First-principles data

GW (G0W0@LDA) run on O4SiTi (F-43m) finished: calculated smallest valence-to-conduction band gap at the same k-point = 7.502 eV
HSE06@PBE run on matlockite-type BaFI (P4/nmm) finished: calculated smallest valence-to-conduction band gap at the same k-point = 4.812 eV
HSE06 hybrid DFT run on Cl8ScTa (P2), -1% biaxial strain in the (001) plane finished: calculated smallest valence-to-conduction band gap at the same k-point = 3.245 eV
HSE06@PBE run on Cd4SSe2Te (Pmm2), +1.5% uniaxial strain along [100] finished: calculated smallest valence-to-conduction band gap at the same k-point = 1.160 eV